Compound & Symmetry & Case & Functional & Remark & Result \\
\hline
HgZn2Te3 & P3m1 & - & DFT (LDA) & doubtful: the gap is so narrow that the bands may be inverted & mean electron mass 0.03 electron masses \\
Hf2CSi & Pmc2_1 & - & MACE-MPA-0 (machine-learned potential) & - & volume 14 Å³ per atom \\
(010) BiGaNi2 surface & Pmc2_1 & 6.0 Å slab & RPBE & - & work function 3.6 eV \\
TaNiAl2 & I-4m2 & - & DFT (LDA) & - & volume 14 Å³ per atom \\